Simulation summary

Within HSE, orthorhombic Sr₂IrPtCN (No. 22) (remark: doubtful: the cell and its end members may not have kept one structure) is found to have an alloy formation enthalpy from the Pmmm parent compounds Sr₂IrPtN₂ and Sr₂IrPtC₂ of -60.34 meV atom⁻¹.